## Ba2RuIrGa6 (space group No. 225), Hg_{Ga}, 1-in-24 replacement
HSE06 results
energy of substitution: 0.55 eV

## PtPd2Al (space group Fmmm), neutral Al-on-Pd antisite (12-fold site), 32-atom cell, from the pure elements
PET-OMAD-S (machine-learned potential) results
formation energy: -1.30 eV

## Ir3Ge (space group No. 140), (101)-oriented surface, 8.8 Å thick film
PET-OMat-S (machine-learned potential) results
specific surface energy: 1.73 J m-2

## ZrS2I2 (space group No. 12), neutral V_{Zr}, 30-atom supercell
r2SCAN+D3(BJ) results
mean outward displacement of first-shell atoms from the defect site: -0.070 angstrom
largest displacement of a host atom: 0.448 angstrom

## CoCr2SSe3 (space group No. 1)
PBEsol results
N(E) within ~0.4 eV of E_F: 0.628 states/eV per atom
maximum spin magnetic moment on a single atom: 2.210 Bohr magnetons

## W5CrN6 (space group P3m1), neutral W vacancy (site 5 of 5), 48-atom cell, from the pure elements
PBEsol results
formation energy: 2.16 eV

## ScIn6GaN8 (space group No. 12), neutral V_{In} (site 2 of 3), 32-atom supercell
HISS results
calculated largest eigenvalue gap in the neighborhood of the Fermi level: 0.372 eV
calculated energy gap between occupied and unoccupied states: 0.000 eV
net spin magnetic moment per cell: 3 Bohr magnetons
maximum spin magnetic moment on a single atom: 0.583 Bohr magnetons

## Rb2PbZnF6 (space group No. 225), O_{F}, 1-in-24 replacement
r2SCAN results
unit-cell parameter a: 8.825 angstrom
average distance from the impurity site to its closest neighbour: 2.006 angstrom
change in cell volume per atom: -1.394 %

## Ba2PbF6 (space group Immm)
GLLB-SC results
electron effective mass m*: 1.10 mₑ

## LaY3Hf2Zr2O14 (space group C2/m)
PBE0 results
calculated bandgap energy: 5.64 eV

## In2AlNAs2 (space group No. 156), (11-20)-oriented surface, 7.9 Å thick film
HSEsol results
remark: doubtful: it includes the strain energy of another functional's geometry
specific surface energy: 0.53 J m-2

## Ag2CdGeS4 (space group No. 33), Au_{Cd}, 1-in-4 replacement
LDA results
remark: doubtful: it includes the strain energy of another functional's geometry
energy of substitution: 1.78 eV

## TaFeGe (space group No. 62)
MACE-MPA-0 (machine-learned potential) results
volume per atom: 14.3 Å3/atom

## ZrIrCoZn (space group No. 216)
HSE06 results
N(E) within ~0.2 eV of E_F: 0.060 states/eV per atom

## CsRbTlBi (space group No. 44), (010)-oriented surface, 12.5 Å thick film
r2SCAN results
mean NN distance: 3.403 angstrom
geometric slab thickness excluding atomic radii: 10.62 angstrom
minimum interatomic distance: 3.068 angstrom

## Sc5SbTe4 (space group No. 87), (001)-oriented surface, 8.7 Å thick film
r2SCAN results
N(E) within ~0.2 eV of E_F: 0.668 states/eV per atom

## CaIr2Zn4 (space group No. 139), (101)-oriented surface, 4.1 Å thick film
HSE06 results
calculated bandgap energy: 0.00 eV

## NaLaSe2 (space group No. 166), neutral V_{Se}, 52-atom supercell
SCAN0 results
remark: doubtful: a hybrid seldom loses a moment, so this one has probably kept a false state from its start
calculated largest eigenvalue gap in the neighborhood of the Fermi level: 2.955 eV
net spin magnetic moment per cell: 0.000 Bohr magnetons
maximum spin magnetic moment on a single atom: 0.024 Bohr magnetons

## plutonium triiodide (PuI3) (space group No. 63), free-standing 2D crystal, 1-layer
r2SCAN+D3(BJ) results
electron affinity (EA): 5.30 eV

## iron monoaluminide (FeAl) (space group No. 74), neutral V_{Al}, 36-atom supercell
PBEsol+DMFT results
long-time d-shell moment in the paramagnet (maximum over sites): 1.502 Bohr magnetons
maximum equal-time d-shell moment: 2.165 Bohr magnetons

## YTi2Co2 (space group No. 139)
LDA results
calculated bandgap energy: 0.00 eV

## alpha-titanium aluminum carbide 312, Mg_{Ti} (6-fold site), 1-in-24 replacement
PBEsol results
N(E) within ~0.4 eV of E_F: 0.317 states/eV per atom

## HfZr3NbS10 (space group No. 156)
r2SCAN+D3(BJ) results
N(E) within ~0.4 eV of E_F: 0.202 states/eV per atom

## V8N (space group No. 136), (100)-oriented surface, 8.6 Å thick film
HISS results
remark: doubtful: it includes the strain energy of another functional's geometry
specific surface energy: 3.12 J m-2